| Crystal | Case | Functional | Remark | Band composition (share of the assigned motion) [%] |
|---|---|---|---|---|
| Si3N4(0001) (β phase, clean surface) | band of the rock of CH3 bonded to N (mixed with the rock of CH3 bonded to C; twist of CH2 bonded to C and N; the highest in wavenumber of 3 such; one mode per cell) at the reacting site after the step Hf(NEtMe)4 → Hf(NEtMe)3* + NEtMe*, 1.5 nm² cell | r2SCAN+rVV10 | the product may have lower forms | 27 |